Simulation summary

When the formation of the TiCl2(OH)⁺/OH⁻ ion pair in electron collisions with free TiCl2(OH)2 molecules is calculated with ωB97M-V//ωB97X-D3(BJ) (remark: not checked against measurements), the thermochemical reaction threshold ΔE(0 K) is 11.18 eV.

We ran PBE0-D3(BJ)//ωB97X-D3(BJ) on the gas-phase ion-pair formation e⁻ + GeHBr2 → GeHBr⁺ + Br⁻ + e⁻ (remark: not checked against measurements) and found that its thermochemical reaction threshold ΔE(0 K) is 8.00 eV.

When the gas-phase dissociative ionization e⁻ + WF4(OH) → WF3(OH) + F⁺ + 2 e⁻ is calculated with ωB97M-V//ωB97X-D3(BJ) (remark: not checked against measurements), the thermochemical reaction threshold ΔE(0 K) is 22.21 eV.

When the gas-phase ion-pair formation e⁻ + AlMe3(OMe2) → AlMe3⁻ + Me2O⁺ + e⁻ is calculated with ωB97M-V//ωB97X-D3(BJ) (remark: not checked against measurements), the thermochemical reaction threshold ΔE(0 K) is 10.76 eV.

We ran B2GP-PLYP-D3(BJ)//ωB97X-D3(BJ) on the gas-phase electron-impact dissociative ionization InF(OH) + e⁻ → F⁺ + In(OH) + 2e⁻ (remark: not checked against measurements) and found that its thermochemical reaction threshold ΔE(0 K) is 20.12 eV.

We ran PBE0-D3(BJ)//ωB97X-D3(BJ) on the gas-phase dissociative ionization e⁻ + Ni(CO)3(thf) → Ni(CO)2(thf)⁺ + CO + 2 e⁻ (thf: tetrahydrofuran) (remark: not checked against measurements; the double hybrid and the other functionals disagree) and found that its thermochemical reaction threshold ΔE(0 K) is 7.43 eV.

We ran B2GP-PLYP-D3(BJ)//ωB97X-D3(BJ) on the gas-phase dissociative ionization e⁻ + SiH3(NsBu2) → SiH3 + NsBu2⁺ (rearranged) + 2 e⁻ (remark: not checked against measurements) and found that its thermochemical reaction threshold ΔE(0 K) is 8.18 eV.

We ran PBE0-D3(BJ)//ωB97X-D3(BJ) on the gas-phase dissociative ionization e⁻ + ScCl3(SMe2) → ScCl2(SMe2)⁺ + Cl + 2 e⁻ (remark: not checked against measurements) and found that its thermochemical reaction threshold ΔE(0 K) is 11.26 eV.